DFT results

Within LDA, NiBaGe in Pnma, #62 is found to have an electronic density of states near the Fermi level (within about 0.4 eV) of 0.626 states/eV per atom.
Within LDA, TaScMg in Fmm2, #42 (remark: doubtful: the average over energy may be far from the value at the Fermi level itself, and can even change the other way) is found to have an electronic density of states near the Fermi level (within about 0.4 eV) of 0.712 states/eV per atom.
Within PBEsol, NiPtSr2O6 in R-3, #148 is found to have an electronic density of states near the Fermi level (within about 0.4 eV) of 0.677 states/eV per atom.
Within PBEsol, VTiZrN4 in Cmc21, #36 is found to have an electronic density of states near the Fermi level (within about 0.4 eV) of 0.315 states/eV per atom.
Zn substituting for Al in Hf4NiAl in I422 (1 in 4) was studied in PBEsol, where its electronic density of states near the Fermi level (within about 0.4 eV) equals 1.135 states/eV per atom.
Phosphorus substituting for nitrogen (P_N) in IrSrBN in P4/nmm, #129 (1 in every 8 substituted) was studied in vdW-DF-C09, where its electronic density of states near the Fermi level (within about 0.4 eV) equals 0.495 states/eV per atom.
Within N12-SX, hafnium substituting for vanadium (Hf_V) in V2NiSe6 in C2/m, #12 (1 in every 6 substituted) is found to have an electronic density of states near the Fermi level (within about 0.4 eV) of 0.143 states/eV per atom.
Within optB86b-vdW, a neutral cobalt-on-tantalum antisite defect (Co_Ta) in Al4Co2TaTi in Pmm2, #25 (32 atoms per supercell) is found to have an electronic density of states near the Fermi level (within about 0.4 eV) of 0.595 states/eV per atom.
Within SOGGA, IrPtGeSi3 in Cm, #8 is found to have an electronic density of states near the Fermi level (within about 0.4 eV) of 0.224 states/eV per atom.
Manganese substituting for nickel (Mn_Ni) in Ni3IrSi4 in R3, #146 (1 in every 12 substituted) was studied in PBEsol, where its electronic density of states near the Fermi level (within about 0.4 eV) equals 0.316 states/eV per atom.
Within optPBE-vdW, a neutral oxygen vacancy (V_O) (site 3 of 3) in InLa3O3 in C2/m, #12 (28 atoms per supercell) (remark: doubtful) is found to have an electronic density of states near the Fermi level (within about 0.4 eV) of 0.370 states/eV per atom.
Pt substituting for W in WGe2 in I4/mmm (1 in 9) was studied in BLYP, where its electronic density of states near the Fermi level (within about 0.4 eV) equals 0.291 states/eV per atom.
Within BEEF-vdW, La2O in P4/mmm, #123 is found to have an electronic density of states near the Fermi level (within about 0.4 eV) of 0.977 states/eV per atom.
Within r2SCAN, Au6La in C2/c, #15 is found to have an electronic density of states near the Fermi level (within about 0.4 eV) of 0.368 states/eV per atom.
Within r2SCAN+D3(BJ)-ATM+SOC, Cu3Ta in P4/mmm, #123 is found to have an electronic density of states near the Fermi level (within about 0.4 eV) of 0.567 states/eV per atom.
Within r2SCAN+D3(BJ), Ga substituting for In in InSb3SeTe5 in R3m (1 in 4) is found to have an electronic density of states near the Fermi level (within about 0.4 eV) of 0.151 states/eV per atom.